formula; symmetry; system; functional; remark; result
BaSnCl₄; P4/mmm, no. 123; -; DFT-LDA; -; lowest optical phonon frequency at Γ (imaginary shown as negative) 44.78 cm-1
FrLiHgSe2; I-4m2; -; PET-MAD-S 1.6 (machine-learned potential); -; V/N 30.3 Å³/atom
Sc₂Ti₂O₇; Fd3̄m, no. 227; -; N12; -; V/N 10.5 Å³/atom
Hf3ZrS5Te3; P3m1; +0.8% biaxial strain in the (0001) plane; r2SCAN+D3(BJ); -; "density of states within about 0.4 eV of the Fermi energy 0.211 states/eV per atom; elastic strain energy 1.118 meV per atom; half-trace of the in-plane stress tensor (compression negative) 0.947 GPa"
Zn2GeAs3; Cm; -; r2SCAN meta-GGA; -; formation energy from the elements -0.17 eV per atom
Ti₂Co₂Ag; P4/mbm, no. 127; -; PET-OMat-S (machine-learned potential); -; bulk modulus B_0 145 GPa
Ti₂VIr₂CoAl₂; P4̄m2, no. 115; P-4m2 order with 100% unlike pairs; r2SCAN meta-GGA; -; calculated band gap 0.00 eV
Cd₃SbI₃; Pm, no. 6; -; SG4; -; formation energy from the elements -0.41 eV per atom
CsAuTe; Cmcm; -; N12; doubtful; effective mass of electrons 0.49 m_e
CaCrH6; R-3; -; r2SCAN meta-GGA; doubtful: the cell is unstable against strain in DFT; "C11 86.71 GPa; C12 24.96 GPa; C13 24.73 GPa; C33 46.22 GPa; C44 -23.56 GPa"
TaAs₂; C2/m, no. 12; -3% uniaxial strain along [010]; r2SCAN meta-GGA; -; calculated band gap 0.00 eV
CeNi; Pm3̄m, no. 221; -; DFT (PBEsol); -; "mass density 8.802 g/cm^3; avg. NN distance r_NN 2.899 Å; lattice parameter a 3.347 Å; min. NN distance for Ni 2.899 Å"
Co3Au3Sn2; Pm; +2% uniaxial strain along [010], other dimensions held; HSE06 hybrid DFT; doubtful: the cells may be in different spin or electronic states, so their differences needn't come from the stated change; "density of states within about 0.4 eV of the Fermi energy 0.274 states/eV per atom; highest spin magnetic moment among all atomic sites 1.927 μ_B"
Fe₇Ni₂; P3̄m1, no. 164; +2.4% biaxial strain in the (0001) plane; DFT (PBEsol); -; "lattice parameter a 4.076 Å; length of lattice vector c 7.182 Å; mass density 8.167 g/cm^3; avg. NN distance r_NN 2.388 Å; shortest Ni–neighbor distance in the first coordination shell 2.391 Å; maximum first-shell Ni–neighbour separation r_max 2.488 Å"
YAgSe₂; P4̄2₁m, no. 113; -; PET-OMat-S+D3(BJ) (machine-learned potential); -; "shear modulus (VRH average) 28.45 GPa; Young's modulus (Voigt–Reuss–Hill average) 72.72 GPa; C11 89.51 GPa; C12 40.53 GPa; C13 40.52 GPa; C33 71.75 GPa"
Ga₂B₂P₃Sb; R3m, no. 160; -; r2SCAN meta-GGA; -; V/N 17.6 Å³/atom